Calculated properties

| Formula | Space group | Case | Theory | Remark | Result |
|---|---|---|---|---|---|
| Zr2Nb2CN3 | R3m | (11-20) surface, 4.8 Å film | SevenNet-0 (machine-learned potential) | - | surface energy 2.06 J/m2 |
| Al3Co | Cmcm | - | r2SCAN | - | lattice constant a 2.896 Å; lattice constant b 9.286 Å; lattice constant c 8.060 Å |
| Pt2W2NbSi6 | Cm | - | HSE06 | - | volume 14.4 Å³/atom |
| In5Ge | - | (010) surface slab, around 8 angstroms thick, outermost indium swapped out for tin | LDA | doubtful | work function 3.98 eV |